First-principles data

Nb4MoSb4 (I4/m) | r2SCAN, from the Fermi surface | mean plasma frequency 2.38 eV
wurtzite magnesium selenide (P6_3mc, hexagonal) | DFT-r2SCAN | electronic permittivity 4.23 | lowest optical vibration at Γ 60 cm⁻¹ | highest vibration at Γ, with the longitudinal shift 343 cm⁻¹; vs lab value: MgSe (rock-salt, Fm-3m): electronic permittivity = 5.95